With HSE, we obtain for La on Hf's site next to a vacancy of O in HfZrO4 (space group Pc) (an ordered alloy, in its lowest form at each charge) (remark: not checked against measurements) an ε(+/0) − Ev of 3.92 eV, a pressure coefficient of ε(+1/0) − EV of 0 meV/GPa and a linear pressure coefficient of E_CBM − ε(+1/0) of 11 meV/GPa.

With r2SCAN with HSE06 band edges, we obtain for the C interstitial in Al7BN8 (space group Cm, #8) (alloy with an ordered atomic arrangement) (remark: a lower state may be missing; the host's gap may be too narrow) an ε(2+/+) − Ev of 2.45 eV, an Ec − ε(2+/+) of 2.64 eV, an ε(+/0) − Ev of 2.76 eV and an Ec − ε(+/0) of 2.33 eV.

With HSE, we obtain for a substitutional Hf impurity at the Ga site complexed with a vacant Ga site in β-Ga2O3 (4-fold O-coordinated Ga site (mean distance 1.84 Å) and 4-fold O-coordinated Ga site (mean distance 1.84 Å), total magnetic moment 2 μB for q = 0 and 1 μB for q = -1) (remark: it has rearranged away from the named sites; one charge is never the lowest (negative U)) an ε(0/−) − Ev of 1.90 eV and an Ec − ε(0/−) of 2.31 eV.

With DD-RSH-CAM, we obtain for a substitutional Au impurity at the In site in Al3InAs4 (space group P-43m, #215) (alloy with an ordered atomic arrangement) (remark: spin-orbit coupling matters here, and is left out; less sure for a partly filled d or f shell; a lower state may be missing) an ε(+/0) − Ev of 0.36 eV, an Ec − ε(+/0) of 1.90 eV, an ε(0/−) − Ev of 0.69 eV and an Ec − ε(0/−) of 1.57 eV.

With HSE06 + a hydrogenic model with r2SCAN's band mass, we obtain for K on Pb's site in galena (PbS) (space group Fm-3m) (remark: spin-orbit coupling matters here, and is left out; this method missed its lab check) an ε(0/−) − Ev of 0.00 eV and an Ec − ε(0/−) of 0.80 eV.

With HSEsol, we obtain for a substitutional Ca impurity at the Sn site in rutile SnO2 (space group P42/mnm, #136) (global-minimum configuration found for each charge state) (remark: not checked against measurements) an ε(0/−) − Ev of 0.82 eV, a pressure coefficient of ε(0/-1) − EV of -1 meV/GPa and a linear pressure coefficient of E_CBM − ε(0/-1) of 55 meV/GPa.

Calculations on a substitutional Si impurity at the Te site in CdMg3Te4 (space group P-43m, #215) (alloy with an ordered atomic arrangement) with HSE (remark: spin-orbit coupling matters here, and is left out; the host's gap may be too narrow) yield an ε(2+/0) − Ev of 0.88 eV, an Ec − ε(2+/0) of 1.88 eV, an ε(0/−) − Ev of 1.38 eV, an Ec − ε(0/−) of 1.37 eV, an ε(−/2−) − Ev of 2.17 eV and an Ec − ε(−/2−) of 0.58 eV.

Calculations on Sn on S's site in Ge4Se3S (space group P-1) (an ordered alloy) with r2SCAN+rVV10 with HSE06 band edges (remark: a lower state may be missing; a charge may not be stable) yield an ε(0/−) − Ev of 0.72 eV, an Ec − ε(0/−) of 0.74 eV, an ε(−/2−) − Ev of 0.82 eV and an Ec − ε(−/2−) of 0.64 eV.

With r2SCAN+rVV10 on r2SCAN geometries, we obtain for an Pt atom inserted into amorphous Si2N2O (lowest-energy site per supercell, averaged over supercells) (remark: not checked against measurements; a learned potential made the glass; the guest binds to a flaw of the glass in some cells; inside a band) an ε(2+/+) − Ev of -0.22 eV.

With DD-RSH-CAM, we obtain for a substitutional Au impurity at the Ga site in AlGa3P4 (space group P-43m, #215) (alloy with an ordered atomic arrangement) (remark: spin-orbit coupling matters here, and is left out; less sure for a partly filled d or f shell) an ε(+/0) − Ev of 0.18 eV, an Ec − ε(+/0) of 2.19 eV, an ε(0/−) − Ev of 0.76 eV, an Ec − ε(0/−) of 1.61 eV, an ε(−/2−) − Ev of 1.25 eV and an Ec − ε(−/2−) of 1.13 eV.

With DD-RSH-CAM, we obtain for a substitutional F impurity at the Se site in Ge4SeS3 (space group P-1, #2) (alloy with an ordered atomic arrangement) (remark: this method missed its lab check) an ε(+/−) − Ev of 1.02 eV and an Ec − ε(+/−) of 0.56 eV.

With HSEsol, we obtain for a substitutional Ca impurity at the La site complexed with a substitutional Ca impurity at the La site in rhombohedral AlLaO3 (space group R-3c, #167) (global-minimum configuration found for each charge state) (remark: not checked against measurements) an ε(0/−) − Ev of 0.74 eV.

Calculations on a substitutional As impurity at the O site in cubic perovskite TiSrO3 with G0W0@r2SCAN + r2SCAN relaxation energies (remark: an unsure finite-size correction; a charge may not be stable; the host's gap is unsure; not converged with the cell's size; not checked against measurements) yield an ε(7+/6+) − Ev of 0.96 eV.

With DD-RSH-CAM, we obtain for interstitial Ni in B-Nb2O5 (space group C2/c) (remark: a lower state may be missing; less sure for a partly filled d or f shell; a charge may not be stable; this method missed its lab check) an ε(2+/+) − Ev of 4.33 eV, an Ec − ε(2+/+) of 0.48 eV, an ε(+/0) − Ev of 4.51 eV and an Ec − ε(+/0) of 0.30 eV.

Calculations on a substitutional P impurity at the Si site complexed with a substitutional Ti impurity at the Hf site in hafnon (HfSiO4) (global-minimum configuration found for each charge state) with HSE (remark: not checked against measurements) yield an ε(0/−) − Ev of 5.89 eV, a pressure coefficient of ε(0/-1) − EV of 43 meV/GPa and a linear pressure coefficient of E_CBM − ε(0/-1) of -18 meV/GPa.

With r2SCAN+rVV10, we obtain for substitutional F on one S site with an adjacent S vacancy on the opposite side of free-standing monolayer 2H-WS2 (remark: the same atoms are lower as another defect; such values missed their lab check) an ε(+/0) − Ev of 0.76 eV, an Ec − ε(+/0) of 1.21 eV, a vacuum-referenced (+1/0) charge transition level of -5.19 eV, an ε(0/−) − Ev of 1.86 eV, an Ec − ε(0/−) of 0.12 eV and a vacuum-referenced (0/-1) charge transition level of -4.10 eV.

With r²SCAN, we obtain for a substitutional As impurity at the Al site in α-Al2O3 (M_tot = 0 μ_B at q = 0, M_tot = 1 μ_B at q = -1) (remark: this method missed its lab check) an ε(0/−) − Ev of 5.23 eV and an Ec − ε(0/−) of 1.92 eV.

Calculations on an extra Ti atom in organosilicate glass (SiCOH) with two methyl groups to three Si (mean over cells' lowest sites) with PBEsol on r2SCAN geometries (remark: not checked against measurements; the glass is a bond-switching model) yield an ε(2+/+) − Ev of 2.01 eV.

With r2SCAN+rVV10 with HSE06 band edges, we obtain for a substitutional Ge impurity at the Cd site in CdTe (remark: spin-orbit coupling matters here, and is left out) an ε(2+/+) − Ev of 0.39 eV, an Ec − ε(2+/+) of 1.19 eV, an ε(+/0) − Ev of 0.75 eV and an Ec − ε(+/0) of 0.82 eV. In experiments on CdTe (F-43m), the defect level below the conduction band is 0.95 eV (for Ge, deep donor, Cd site).

Calculations on a substitutional Mg impurity at the Si site complexed with a substitutional Ti impurity at the Si site in beta-Si3N4 (global-minimum configuration found for each charge state) with r²SCAN (remark: not checked against measurements) yield an ε(−/2−) − Ev of 0.83 eV, a pressure coefficient of ε(-1/-2) − EV of 1 meV/GPa and a linear pressure coefficient of E_CBM − ε(-1/-2) of 13 meV/GPa.

Calculations on interstitial Ar in GaAl7N8 (space group Cm) (an ordered alloy) with G0W0@r2SCAN + r2SCAN relaxation energies (remark: the carriers may be the host's own; a lower state may be missing; the guest may have taken a host atom's site; an unsure finite-size correction; a charge may not be stable; the host's gap may be too narrow; not converged with the cell's size; not checked against measurements) yield an ε(3+/2+) − Ev of 0.69 eV.

With HSE, we obtain for Mg on Si's site next to interstitial F in 4H-SiC (space group P63mc) (in its lowest form at each charge) (remark: the spin is unsure; not checked against measurements) an ε(+/0) − Ev of 0.54 eV, a pressure coefficient of ε(+1/0) − EV of 1 meV/GPa and a linear pressure coefficient of E_CBM − ε(+1/0) of 1 meV/GPa.

With DD-r2SCAN, we obtain for substitutional B complexed with substitutional Te in Si (M_tot = 0 μ_B at q = +1, M_tot = 1 μ_B at q = 0) (remark: depends on the cell's size) an ε(+/0) − Ev of 0.99 eV and an Ec − ε(+/0) of 0.16 eV.

With DD-RSH-CAM, we obtain for the O interstitial in Bi3SbTe6 (space group R-3m, #166) (alloy with an ordered atomic arrangement) (remark: a charge may not be stable; a lower state may be missing; spin-orbit coupling matters here, and is left out; this method missed its lab check) an ε(0/2−) − Ev of 0.41 eV and an Ec − ε(0/2−) of 0.15 eV.